Within r²SCAN+rVV10, AuClF2 (Pnna) is found to have a calculated E_g^dir (with SOC) of 2.06 eV.
C11H19NO (P2_1) was studied in r²SCAN+rVV10, where its unsigned quadrupole coupling constant (QCC) of N equals 4.00 MHz and its highest N NQR frequency equals 3.22 MHz.